Calculated properties

compound  space group  functional  remark  E_form [eV atom⁻¹]
triclinic Zn₂Sn₂PBi₂Sb  P1, triclinic  r2SCAN  doubtful: it includes the strain energy of another functional's geometry  -0.04
tetragonal Ti₄MoCo₃  P4/mmm, tetragonal  PET-OMat-S (machine-learned potential)  -  -0.32
NbIrSi  F-43m  MS2  doubtful: it includes the strain energy of another functional's geometry  -0.62
trigonal NaAgCdS₂  P3m1, trigonal  WC  -  -0.61